Calculations on Al5PSb4 (space group I-4) (+1.2% biaxial strain in the (001) plane) with PET-OMAD-S (machine-learned potential) yield a cell volume per atom of 27 Å^3/atom.
With PBEsol, we obtain for Cu2GeTe3 (space group P31m) an elastic stiffness c33 of 95.89 GPa, an elastic stiffness c44 of 12.83 GPa, a νH of 0.420, a longitudinal wave velocity of the polycrystalline aggregate of 3.355 km/s, a polycrystalline transverse sound velocity of 1.242 km/s and an elastic Debye temperature θD of 141.1 K.
Calculations on Zr3Ga (space group Pm-3m) with HSE06 yield a computed band gap of 0.0 eV.
Calculations on D022 vanadium trialuminide (space group I4/mmm, no. 139) (+0.5% biaxial strain in the (110) plane) with AM05 yield a cell volume per atom of 15 Å^3/atom.
With BLYP, we obtain for tetragonal Zr₄FeNi (space group I422, no. 97) a density of states N(E) averaged over approximately EF ± 0.4 eV of 1.147 states/eV per atom.
Calculations on cubic NiPt (space group Pm3̄m, no. 221) with LDA yield a cell volume per atom of 12 Å^3/atom.
Calculations on rhombohedral HfSnS₂ (space group R3̄m, no. 166) with r2SCAN+SOC yield a density of states N(E) averaged over approximately EF ± 0.2 eV of 0.450 states/eV per atom and an average vF of 6.791 10⁵ m/s.
Calculations on tetragonal RuIrNi₂Si₈ (space group P4/mmm, no. 123) with LDA yield a computed band gap of 0.0 eV.
Calculations on rhombohedral AgRhSe₂ (space group R3̄m, no. 166) with PET-OMAD-S (machine-learned potential) yield a lowest optical-branch frequency at the BZ center (negative for an imaginary mode) of 46.41 1/cm.
With r²SCAN, we obtain for triclinic Ca₂Sn₃Al (space group P1, no. 1) a density of states N(E) averaged over approximately EF ± 0.4 eV of 0.438 states/eV per atom.
Calculations on orthorhombic SrPb₃Se₄ (space group Cmmm, no. 65) (on the lattice of SrPb3S4) with r²SCAN (remark: doubtful) yield a ⟨ε∞⟩ of 13.00 and a polarization-averaged long-wavelength refractive index of 3.606.
Calculations on orthorhombic Na₂GeBr₄ (space group Cmmm, no. 65) (on the lattice of Na2SnBr4) with HISS+SOC yield a computed band gap of 3.7 eV.